First-principles data

Task: estimate the RPBE ΔSCF on r²SCAN+rVV10 geometries result for an F atom (in F5W; bonded to W, and to Co of the surface; F-W 1.95 Å, F-surface Co 2.14 Å; one of 2 alike) of the adsorbed product of the step WF6 → WF5* + F* on bare Co(0001) surface (surface coverage 1.19 nm⁻²) (remark: its lab check passed, but had no case like this; the product may have lower forms).
Answer: F 1s binding energy (referenced to the Fermi level, calibrated to one measured line) 684.34 eV

Q: What does r²SCAN on r²SCAN+rVV10 geometries give for intact adsorbed ZnEt2 on bare Si0.5Ge0.5(100), with buckled dimers (p(2×2)) (coverage 0.82 per nm²) (remark: one random arrangement of the alloy; at best metastable, as a reacted form is lower)?
A: The vacuum-level shift upon adsorption (vs. the adsorbate-free surface) is -0.10 eV.

Q: What does DD-PBE0 on HSE06 geometries give for Ge on Ga's site next to Ti on Ga's site in β-Ga2O3 (C2/m) (charge +1, spin 1/2, on the Ga site with 4 O at a mean 1.84 Å and the Ga site with 6 O at a mean 2.00 Å, about C1 symmetry, nucleus: Ga with 6 O at 1.93 to 2.07 Å, 3.05 Å from the atom with the most spin)?
A: The nuclear quadrupole coupling constant (NQCC) of gallium-69 is 7.49 MHz and the Voronoi spin population of the atom is 0.007 electrons.

Task: estimate the rev-vdW-DF2 result for the reaction H2O2* → 2 OH* on Ir(111) precovered with 2.9 CH2CHCH2 per nm² (1.03 nm² cell) (remark: this method missed its lab check on clean surfaces' barriers).
Answer: intrinsic activation energy of the surface step, from the adsorbed reactant 0.05 eV and transition-state energy relative to the separately adsorbed products 2.69 eV

Task: estimate the r²SCAN on HSE06 geometries result for P-site C paired with In-site Cd in cubic InP (F-43m, #216) (charge -1, spin 1/2, about C3v symmetry, nucleus: C with 3 In at 2.23 Å, part of the defect and with the most spin).
Answer: Voronoi spin population of the atom 0.667 electrons

Task: estimate the transition-state theory on HSE06-D3(BJ)//r²SCAN+rVV10 with a ωB97M-V cluster correction result for the reaction O-H* + SiMe2Cl2 → O-SiMe2Cl* + HCl (first ligand exchange) on amorphous SiO2 surface with 4.1 OH groups per square nanometer (calculated in a cell of 1.45 square nanometers) (remark: r2SCAN+rVV10 missed its lab check on barriers; one patch of a glass that a learned potential made).
Answer: log10 of the first-order rate constant in s⁻¹ for barrier crossing from the adsorbed state at 400 °C 1.2

Task: estimate the HSE06 on r²SCAN geometries result for an O atom (bonded to 2 In and 2 Zn at 1.96 to 2.15 Å) in amorphous In-Ga-Zn oxide (In:Ga:Zn = 2:1:2) (defect-free, quenched sample 7) (remark: such values missed their lab check; a learned potential made the glass).
Answer: C_Q (e²qQ/h) of ¹⁷O -1.78 MHz

Task: estimate the CCSD(T)//ωB97X-D3(BJ) result for the gas-phase ion-pair formation e⁻ + AlCl2(SMe) → AlCl2⁻ + SMe⁺ (rearranged) + e⁻ (remark: not checked against measurements).
Answer: thermochemical reaction threshold ΔE(0 K) 9.34 eV

Task: estimate the DD-r²SCAN result for Si-site Mg paired with Si-site Ti in β-Si3N4 (total magnetization (μB): 0 for q = -2, 1 for q = -3) (remark: the pair isn't bound at some charges; such values missed their lab check).
Answer: vertical emission energy for radiative capture of an electron by the defect in charge state -2 0.76 eV, E_opt (vertical), electron photoionization to the conduction band from charge -3 2.32 eV, vertical transition energy for radiative hole capture, initial charge state -3 4.63 eV and vertical excitation energy from the VBM to the defect level, initial charge state -2 6.19 eV

Q: What does r²SCAN+rVV10 give for Br on Te's site in 2H-MoTe2 (P63/mmc)?
A: The N_unpaired (q = +1) is 0.0, the N_unpaired (q = 0) is 1 and the m_loc(Br), q = 0, PAW-sphere projection is 0.02 Bohr magnetons.

Task: estimate the HSE06 on r²SCAN geometries result for an O atom (bonded to 3 Ga at 1.79 to 2.08 Å) in a-GaZnO (Ga:Zn = 2:1) (melt-quench model no. 4, without defects) (remark: such values missed their lab check; a learned potential made the glass).
Answer: C_Q (e²qQ/h) of ¹⁷O 4.84 MHz

Q: What does hybrid DFT (HSE06) give for O_i near the a-Al2O3/a-InGa3Zn2O8 interface (in a-InGa3Zn2O8, 5.8 Å from interface 1, bonded to 1 O when q = +2 and to 1 Ga + 2 In + 1 Zn when q = -2) (remark: one site in one model; the defect moves or rebonds away from this site; its depth differs with its charge; this method missed its lab check)?
A: The (0/-2) charge transition level above the VBM of amorphous InGa3Zn2O8 is 1.63 eV, the trap depth below the conduction band of amorphous InGa3Zn2O8, 0/-2 transition is 1.23 eV, the (0/-2) charge transition level above the VBM of amorphous Al2O3 is 1.21 eV and the trap depth below the conduction band of amorphous Al2O3, 0/-2 transition is 4.22 eV.